Computed values

| formula | space group | theory | remark | hole mass (harmonic mean over directions) [m_e] |
|---|---|---|---|---|
| monoclinic C6H4N2O4 | P21/c | SCAN+rVV10 | doubtful | 4.716 |